Q: What does r²SCAN+rVV10 give for Ba3Si2P4 (space group C2/c)?
A: The C44 is 23.7 GPa, the C55 is 22.0 GPa, the C66 is 22.1 GPa, the C15 is -7.1 GPa, the C25 is 5.4 GPa and the C35 is -12.6 GPa.

Task: estimate the r²SCAN+rVV10 result for CsCuUTe3 (space group Cmcm).
Answer: C11 56.2 GPa, C12 15.8 GPa, C13 7.9 GPa, C22 29.2 GPa, C23 16.3 GPa and C33 78.5 GPa

Q: What does r²SCAN+rVV10 give for AgPS4 (space group P-1)?
A: The C45 is -13.2 GPa, the C46 is -10.5 GPa and the C56 is 8.9 GPa.

Task: estimate the DFT (r2SCAN) result for Mn6GaAl (space group P4/mmm).
Answer: C11 148 GPa, C12 32.7 GPa, C13 71.5 GPa, C33 98.3 GPa, C44 95.7 GPa and C66 76.9 GPa

Task: estimate the r²SCAN+rVV10 result for C12H12CoS (space group C2).
Answer: C46 -0.3 GPa

Task: estimate the DFT (r2SCAN) result for CaLaCo4P4 (space group P4/mmm).
Answer: C11 255 GPa, C12 39.8 GPa, C13 76.7 GPa, C33 110 GPa, C44 84.2 GPa and C66 85.2 GPa

Q: What does DFT (r2SCAN) give for Hf3NbFe4 (space group P4/mmm)?
A: The C11 is 311 GPa, the C12 is 87.3 GPa, the C13 is 93.2 GPa, the C33 is 295 GPa, the C44 is 56.7 GPa and the C66 is 59.9 GPa.

Task: estimate the DFT (r2SCAN) result for La4PNS2 (space group P2/m).
Answer: C11 150 GPa, C12 52.5 GPa, C13 63.4 GPa, C22 148 GPa, C23 65.0 GPa and C33 137 GPa